First-principles data

Calculations on an O atom (bonded to 2 In and 1 Zn; 3.06 Å from the defect) at interstitial H (charge +1; as a hydroxyl; nearest metals In at 2.5 Å, In at 2.6 Å, In at 2.9 Å, In at 3.2 Å and Zn at 3.2 Å) in amorphous In-Zn-O with In:Zn = 1:1 with HSE06 on r²SCAN geometries (remark: such values missed their lab check; a learned potential made the glass; includes a lasting rearrangement of the glass) yield a nuclear quadrupole coupling constant C_Q of ¹⁷O of -2.96 MHz.
With PBEsol ΔSCF on r²SCAN+rVV10 geometries, we obtain for a C atom (bonded to H and 2 C; C-C 1.39 to 1.46 Å) of intact adsorbed MgCp2 on (110) surface of molybdenum with a 2×1 superstructure of oxygen in threefold hollows at half-monolayer coverage (surface coverage 0.89 nm⁻²) (remark: its lab check passed, but had no case like this; partly dissociated, with a bond stretched by over 18%) a C 1s binding energy (referenced to the Fermi level, calibrated to one measured line) of 284.02 eV.